Computed values

[DFT (r2SCAN)] Ag2CrGaF8 (space group Cmmm), neutral Ag vacancy, 24-atom cell: calculated ε(lowest unoccupied) − ε(highest occupied) = 0.000 eV